Within DFT (PBEsol), the point defect N_C^{0} in trigonal Nb2CN [P3m1, no. 156] (36 atoms/cell) is found to have a density of states within about 0.4 eV of the Fermi energy of 0.599 states/eV per atom. Within SCAN, the point defect Ta_Mo (next to 8 Mo) in tetragonal Mo3Re [P4/mmm, no. 123] (dopant: Ta, 16.7%) is found to have a density of states within about 0.4 eV of the Fermi energy of 0.628 states/eV per atom. The point defect Al_Ge (10-fold site) in orthorhombic MoGeSi [Pmn21, no. 31] (dopant: Al, 25%) was studied in WC, where its density of states within about 0.4 eV of the Fermi energy equals 0.259 states/eV per atom. cubic In [I-43m, no. 217] was studied in DFT (LDA) (remark: doubtful), where its density of states within about 0.4 eV of the Fermi energy equals 0.455 states/eV per atom. tetragonal SrAgNiAs2 [I-4m2, no. 119] (with +2% equibiaxial strain applied parallel to (001)) was studied in DFT (PBE), where its density of states within about 0.4 eV of the Fermi energy equals 0.401 states/eV per atom. Within DFT (PBEsol), monoclinic NbW [Pm, no. 6] is found to have a density of states within about 0.4 eV of the Fermi energy of 0.671 states/eV per atom. Within DFT (PBE), the point defect Ta_W in alpha-WB [I41/amd, no. 141] (dopant: Ta, 5%) is found to have a density of states within about 0.4 eV of the Fermi energy of 0.300 states/eV per atom. The point defect Si_Co^{0} in tetragonal HfCoNiSi2 [I-4m2, no. 119] (25 atoms/cell) was studied in DFT (PBEsol), where its density of states within about 0.4 eV of the Fermi energy equals 0.557 states/eV per atom, its spin polarisation of the electronic states near the Fermi level equals -2.73 % and its largest atomic spin magnetic moment equals 0.180 Bohr magnetons. orthorhombic ordered Sn0.375Ge0.625 [Amm2, no. 38] was studied in r2SCAN+rVV10, where its density of states within about 0.4 eV of the Fermi energy equals 0.094 states/eV per atom. fcc Ru was studied in WC, where its density of states within about 0.4 eV of the Fermi energy equals 1.121 states/eV per atom. A neutral Al-on-Sb antisite in InAlPSb [R3m] (28-atom cell) was studied in DFT (PBE), where its density of states within about 0.4 eV of the Fermi energy equals 0.330 states/eV per atom. The point defect Li_i^{0} in rhombohedral AgSbTe2 [R-3m, no. 166] (28 atoms/cell) was studied in DFT (PBE), where its density of states within about 0.4 eV of the Fermi energy equals 0.247 states/eV per atom. The point defect Pt_Cu (6-fold site) in cubic LuCu5 [F-43m, no. 216] (substitution level 1/20) was studied in r2SCAN+SOC, where its density of states within about 0.4 eV of the Fermi energy equals 0.442 states/eV per atom. The point defect S_N (site 5 of 5) in monoclinic Ta4W2CN5 [Pm, no. 6] (substitution level 1/10) was studied in WC, where its density of states within about 0.4 eV of the Fermi energy equals 0.330 states/eV per atom. Within DFT (PBE), the point defect V_Pb^{0} in β-LiPb (32 atoms/cell) is found to have a density of states within about 0.4 eV of the Fermi energy of 0.372 states/eV per atom. Within GFN1-xTB (tight binding), the point defect V_Ge^{0} (next to 2 Ge and 2 Si) in monoclinic Ge2Si7C [Cm, no. 8] (30 atoms/cell) is found to have a density of states within about 0.4 eV of the Fermi energy of 0.238 states/eV per atom. Within DFT (LDA), tetragonal HfTi6N7 [I4/mmm, no. 139] is found to have a density of states within about 0.4 eV of the Fermi energy of 0.419 states/eV per atom. Within DFT (PBEsol), a neutral Mo vacancy (next to 8 Mo) in TiMo6 [P-1] (28-atom cell) is found to have a density of states within about 0.4 eV of the Fermi energy of 0.757 states/eV per atom. The point defect Al_Si (site 4 of 5) in monoclinic Ta2W2Ge3Si5 [Pm, no. 6] (dopant: Al, 20%) was studied in DFT (r2SCAN), where its density of states within about 0.4 eV of the Fermi energy equals 0.275 states/eV per atom. Within vdW-DF-cx, the point defect V_Zr^{0} in rock-salt ZrN [Fm-3m, no. 225] (32 atoms/cell) is found to have a density of states within about 0.4 eV of the Fermi energy of 0.327 states/eV per atom. Vanadium on the Ti site in rhombohedral TiTaC2 [R-3m, no. 166] (substitution level 1/7) was studied in DFT (PBEsol), where its density of states within about 0.4 eV of the Fermi energy equals 0.319 states/eV per atom. Within r2SCAN+SOC, K2PtCl6-type Rb2WCl6 (remark: doubtful: the average over energy may be far from the value at the Fermi level itself, and can even change the other way) is found to have a density of states within about 0.4 eV of the Fermi energy of 0.663 states/eV per atom. tetragonal RuNiAl2 [P4mm, no. 99] was studied in DFT (PBE), where its density of states within about 0.4 eV of the Fermi energy equals 0.463 states/eV per atom. Within PBEsol+D3(BJ), N substituting for O (6-fold site) in BaCuO2 [Cmcm] (25% N) is found to have a density of states within about 0.4 eV of the Fermi energy of 0.459 states/eV per atom.